First-principles data

Formula  Symmetry  Method  Remark  V/N [Å^3/atom]
NbSn2PtTe7Se  Pm  r²SCAN+D3(BJ)  -  29
Si4CSnGe2  Cm  DFT (r2SCAN)  -  20
UPdIn  P-62m  DFT-PBEsol  -  21
Al2PAs  I-42d  MACE-MPA-0 (machine-learned potential)  -  22
Fr2Ag4Cu2Te3S  Cm  hybrid DFT (HSE06)  doubtful: it relaxed to a cell whose proportions differ from the given one's by over 8%  39
W2Co2Cu3Ni  Fmmm  DFT-PBEsol  -  12
Li2MgZrSe3S  Pm  DFT-PBEsol  -  19
Nb5Se2  I4/mmm  rVV10  -  20
Mg2CuF8  C2/m  DFT-PBEsol  -  11
In4SbP3  P-43m  MACE-MPA-0 (machine-learned potential)  -  29
WCo2Ni  I4/mmm  r²SCAN+rVV10  -  11
WCrB2  I4_1md  SevenNet-l3i5 (machine-learned potential)  -  10